Calculated properties

crystal  system  method  remark  stable charge across the gap of amorphous InGaZnO4 [e]
Sn_Ga near the a-Al2O3/a-InGaZnO4 interface  2.5 Å deep in a-InGaZnO4, measured from interface 2  HISS  one site in one model; shallow levels aren't counted  1
Ge_Si near the a-SiO2/a-InGaZnO4 interface  within a-SiO2, 0.9 Å beyond interface 2, first shell of 4 O  TASK  one site in one model; shallow levels aren't counted  0.00